First-principles data

α-Al2O3 [R-3c], C on O's site next to Si on Al's site, charge +2, spin 1/2, about C1 symmetry, nucleus: O with 4 Al at 1.83 to 1.99 Å, 2.51 Å from the atom with the most spin | hybrid DFT (HSE06) | integrated p spin density inside the atomic PAW sphere: 0.043 electrons
cubic Y2O3 [Ia-3], N substituting for O complexed with a H interstitial, charge -1, spin 1/2, about C1 symmetry, nucleus: O with 4 Y at 2.21 to 2.28 Å, 4.42 Å from the atom with the most spin | hybrid DFT (HSE06) (remark: this charge is never the stable one) | integrated p spin density inside the atomic PAW sphere: 0.013 electrons